First-principles data

- bare Pd(100) following chlorine adsorption, 0.8 × 10¹⁴ cm⁻² Cl added, reaction Cl(g) → Cl(surface), A = 1.21 nm² per surface cell: RPBE//r²SCAN+rVV10 (remark: r2SCAN+rVV10 missed its lab check; its electronic state is in doubt; r2SCAN+rVV10's magnetism here may be an artefact) average reaction energy from zero to this coverage -2.84 eV
- rearranged bare β-Si$_{3}$N$_{4}$(0001) after 3-for-1 replacement of nitrogen by bromine (0.7 N replaced per nm²), reaction N(surface) + 3/2 Br2(g) → 3 Br(surface) + 1/2 N2(g), A = 1.50 nm² per surface cell: RPBE//r²SCAN+rVV10 (remark: not checked against measurements; a rebuilt layer, which a real surface needn't reach; its edge-sharing tetrahedra may be unusually reactive) average reaction energy from zero to this coverage -5.67 eV
- α-quartz SiO2(10-10) with 7.6 vicinal silanols per nm², after replacing 7.6 OH per nm² by Cl, reaction OH(surface) + HCl(g) → Cl(surface) + H2O(g), 1.31 nm² cell: HSE06//r²SCAN+rVV10 (remark: not checked against measurements) average reaction energy from zero to this coverage 0.48 eV, mean ΔE$_{rxn}$ from 5.4 nm⁻² up to this coverage 0.46 eV
- 4H-SiC(11-20) with 3.7 I per nm² adsorbed onto the initially bare surface, reaction I(g) → I(surface), A = 1.07 nm² per surface cell: rev-vdW-DF2//r²SCAN+rVV10 (remark: r2SCAN+rVV10 missed its lab check on metals) average reaction energy from zero to this coverage -2.61 eV
- hydroxylated α-Al2O3(1-102), with 4.1 terminal OH and 4.1 bridging OH per nm², after adsorbing 1.6 HF per nm², reaction HF(g) → HF(surface, split or whole), 1.22 nm² cell: r²SCAN+rVV10 (remark: not checked against measurements; the starting surface has a lower form) average reaction energy from zero to this coverage -2.61 eV, mean ΔE$_{rxn}$ from 0.8 nm⁻² up to this coverage -2.60 eV
- 8.2 H atoms nm⁻² on initially bare Si$_{0.5}$Ge$_{0.5}$(100) with p(2×2) buckled dimers, reaction 1/2 H2(g) → H(surface), A = 1.23 nm² per surface cell: r²SCAN+rVV10 (remark: this method missed its lab check on metals; a rebuilt layer, which a real surface needn't reach; one random arrangement of the alloy) average reaction energy from zero to this coverage -0.70 eV, mean ΔE$_{rxn}$ from 6.5 nm⁻² up to this coverage -0.06 eV
- tetragonal SrTiO$_{3}$(001) with a SrO top layer, originally bare, after O-to-Br substitution of 0.8 O per nm² at 2 Br per replaced O, reaction O(surface) + Br2(g) → 2 Br(surface) + 1/2 O2(g), A = 1.21 nm² per surface cell: r²SCAN+rVV10 (remark: not checked against measurements) average reaction energy from zero to this coverage -2.48 eV
- initially bare InP(110), after adsorbing 2.7 Cl per nm², reaction 1/2 Cl2(g) → Cl(surface), 1.47 nm² cell: r²SCAN+rVV10 (remark: this method missed its lab check on metals; a rebuilt layer, which a real surface needn't reach) average reaction energy from zero to this coverage -2.06 eV, mean ΔE$_{rxn}$ from 1.4 nm⁻² up to this coverage -2.32 eV
- initially bare NiSi(010) surface (Pnma, shortest axis b) at an adsorbed O coverage of 3.5 nm⁻², reaction O(g) → O(surface), A = 1.13 nm² per surface cell: RPBE//r²SCAN+rVV10 (remark: not checked against measurements; a rebuilt layer, which a real surface needn't reach; the starting surface has a lower form) average reaction energy from zero to this coverage -6.15 eV
- reconstructed fluorinated monoclinic ZrO$_{2}$(-111) surface bearing F, after replacement of 3.0 O atoms per nm² with 2 F each, reaction O(surface) + 2 HF(g) → 2 F(surface) + H2O(g), A = 1.33 nm² per surface cell: rev-vdW-DF2//r²SCAN+rVV10 (remark: not checked against measurements; a rebuilt layer, which a real surface needn't reach) mean ΔE$_{rxn}$ from 2.3 nm⁻² up to this coverage -0.94 eV
- diamond(100)-(2×1), with one H on each dimer atom, after replacing 1.0 H per nm² by Cl, reaction H(surface) + 1/2 Cl2(g) → Cl(surface) + 1/2 H2(g), A = 1.01 nm² per surface cell: RPBE//r²SCAN+rVV10 (remark: r2SCAN+rVV10 missed its lab check on metals) average reaction energy from zero to this coverage 0.02 eV
- Ge(100) slab with I surface coverage of 12.5 atoms per square nanometre, built from the bare p(2×2) surface with buckled dimers, reaction HI(g) → I(surface) + 1/2 H2(g), A = 1.28 nm² per surface cell: HSE06//r²SCAN+rVV10 (remark: r2SCAN+rVV10 missed its lab check on metals; a lower structure may exist; a rebuilt layer, which a real surface needn't reach) average reaction energy from zero to this coverage -0.66 eV
- F/ZrN(100) with 9.5 F atoms nm⁻² adsorbed on the originally clean surface, reaction F(g) → F(surface), A = 0.84 nm² per surface cell: r²SCAN+rVV10 (remark: not checked against measurements; a rebuilt layer, which a real surface needn't reach; its electronic state is in doubt) average reaction energy from zero to this coverage -5.81 eV
- bare Mo(211) following nitrogen adsorption, 16.5 × 10¹⁴ cm⁻² N added, reaction NH3(g) → N(surface) + 3/2 H2(g), A = 0.97 nm² per surface cell: rev-vdW-DF2//r²SCAN+rVV10 (remark: r2SCAN+rVV10 missed its lab check; a rebuilt layer, which a real surface needn't reach; its electronic state is in doubt; r2SCAN+rVV10's magnetism here may be an artefact) average reaction energy from zero to this coverage -0.45 eV
- GaN(10-10) with 6.1 × 10¹⁴ NH$_{2}$ cm⁻² replaced by Cl, starting from one NH$_{2}$ per top Ga and one H per top N, reaction NH2(surface) + HCl(g) → Cl(surface) + NH3(g), A = 0.99 nm² per surface cell: HSE06//r²SCAN+rVV10 (remark: not checked against measurements) average reaction energy from zero to this coverage -0.89 eV, mean ΔE$_{rxn}$ from 4.1 nm⁻² up to this coverage -0.61 eV
- bare Ta(110) following oxygen adsorption, 13.0 × 10¹⁴ cm⁻² O added, reaction 1/2 O2(g) → O(surface), A = 0.92 nm² per surface cell: rev-vdW-DF2//r²SCAN+rVV10 (remark: r2SCAN+rVV10 missed its lab check) average reaction energy from zero to this coverage -4.69 eV, mean ΔE$_{rxn}$ from 9.8 nm⁻² up to this coverage -4.13 eV